When wurtzite-type AlN with zinc substituted on 12.5% and hafnium on 12.5% of the cation sites (σ = 0, single SQS configuration, Al36Zn6Hf6N48) is calculated with LDA (remark: the same calculation in r2SCAN+rVV10 missed its lab check), the high-frequency dielectric constant perpendicular to the c axis is 5.20 and the optical dielectric constant along the c-axis is 5.52.
When wurtzite Al0.67Sc0.33N with substitutional Ti (2.08% of cations) and substitutional C (2.08% of anions) (σ = 0, single SQS configuration, Al31Sc16TiCN47) is calculated with LDA (remark: the same calculation in r2SCAN+rVV10 missed its lab check), the high-frequency dielectric constant perpendicular to the c axis is 5.53 and the optical dielectric constant along the c-axis is 5.84.
When wz-GaN alloyed with As at an anion fraction of 2.08% (no external stress, supercell composition Ga48N47As) is calculated with HSE06 (remark: the same calculation in r2SCAN+rVV10 missed its lab check), the high-frequency dielectric constant perpendicular to the c axis is 5.22 and the optical dielectric constant along the c-axis is 5.38.
When Sr-doped wurtzite ZnO with Sr on 25% of cation sites (σ = 0, single SQS configuration, Zn36Sr12O48) is calculated with HSE06 (remark: the same calculation in r2SCAN+rVV10 missed its lab check), the high-frequency dielectric constant perpendicular to the c axis is 3.59 and the optical dielectric constant along the c-axis is 3.61.